Computed values

* VPdAu (No. 47), -1% strain applied along the [001] axis: r²SCAN cell volume per atom 14.9 Å³ per atom